Simulation summary

HSE06+BSE gives BBr3 in P63/m a binding energy E_b of the lowest-energy direct exciton of 2.878 eV and an E_X (lowest bright state) of 3.938 eV.